PBEsol on HSE06 geometries predicts that La on Zr's site next to Nb on Zr's site in monoclinic ZrO2 (space group P21/c) (charge +1, spin 1/2, about C1 symmetry, nucleus: Zr with 7 O at 2.03 to 2.51 Å, 2.51 Å from the atom with the most spin) (remark: a lower, rearranged state exists) has a quadrupole interaction constant eQV_zz/h for zirconium-91 of 27.5 MHz and a net unpaired spin inside the atomic Voronoi polyhedron of -0.010 electrons.